r²SCAN run on PbSnPo2(11-20) slab [#166], thickness t = 9.2 Å finished: EA = 3.9 eV
mTASK run on In3As2Sb(110) slab [#36], thickness t = 13.0 Å finished: EA = 3.5 eV
r2SCAN+D3(BJ) run on ordered Zr0.6Ti0.4S2 [#12], 2D slab, N = 2 layers (remark: doubtful) finished: EA = 5.7 eV
HSE06 run on KIrS2 [R-3m], (11-20) surface, 7.4 Å film finished: EA = 2.7 eV
HSE06 run on MgCd2Se2Te(11-20) slab [#156], thickness t = 6.6 Å finished: EA = 3.5 eV
PBEsol run on Cs5AuAs2(11-20) slab [#166], thickness t = 9.2 Å finished: EA = 2.0 eV
HSE06+D3 run on ZrSn3Se8 [#10], 2D slab, 1L finished: EA = 5.6 eV
PBEsol run on BZrN2Cl(100) slab [#119], thickness t = 7.8 Å finished: EA = 4.1 eV